Calculated properties

With mTASK, we obtain for Al1 Au2 F5 in Immm, #71 a calculated band gap of 0.53 eV.
Calculations on C22H12N2O2S in P-1, #2 (under an applied pressure of 2 GPa) with r²SCAN+D3(BJ) yield a calculated band gap of 0.86 eV.
Calculations on Bi1 Li1 Mn1 in P4/nmm, #129 with TPSSh yield a calculated band gap of 1.07 eV.
Calculations on B6 Ta2 W1 in R-3m, #166 (uniaxially strained by +2% along [11-20]) with hybrid DFT (HSE06) yield a calculated band gap of 0.00 eV.
Calculations on Cr1 Sb2 Ti6 in Amm2, #38 (uniaxially strained by -1% along [001]) with OFR2 yield a calculated band gap of 0.00 eV.
Calculations on N1 Na3 O3 Se1 in R3c, #161 (in the Ag3NO3Se lattice) with hybrid DFT (HSE06) yield a calculated band gap of 3.98 eV.
With HSE06+D3, we obtain for TlGaSSe in P3m1 (+2.25% uniaxial strain along [1-100], other dimensions held) a calculated band gap of 0.79 eV.
With DFT (PBEsol), we obtain for Nb6 Ta1 in I4/mmm, #139 (+2.4% equibiaxial strain in (001), other strain components zero) a calculated band gap of 0.00 eV.